DFT results

r²SCANh predicts that TiPb$_{3}$O$_{5}$ (space group P2$_{1}$) has a theoretical band gap of 3.6 eV.